Within DFT-r2SCAN, AlCo$_{3}$Mn$_{4}$ (Im$\bar{3}$m, #229) is found to have a net moment of 2.02 μB per atom. BiI$_{3}$Li$_{4}$Se$_{2}$ (R3m, #160) was studied in r²SCAN+D4, where its computed band gap equals 1.11 eV. Within DFT-r2SCAN, LiBH4 (P21) is found to have a net moment of 0.00 μB per atom. Within DFT-PBE, InNa$_{3}$Rb$_{2}$S$_{4}$ (P4$_{2}$/mcm, #132) is found to have a volume of 29.8 Å³ per atom. germanium tetrahydride (GeH$_{4}$) (Imm2, #44) was studied in r²SCAN+rVV10, where its density equals 2.27 g/cm³, its energy above competing phases equals 228 meV/atom and its cohesive energy equals 2.46 eV/atom. Within DFT-PBEsol, GeO$_{5}$SrZr (C2/c, #15) is found to have a density of 4.91 g/cm³. LiBePO4 (I-4) was studied in DFT-HSE06, where its computed band gap equals 8.63 eV. Cs$_{4}$Na$_{2}$Pb$_{7}$Tl$_{2}$ (P1, #1) was studied in DFT-r2SCAN, where its volume equals 45.4 Å³ per atom.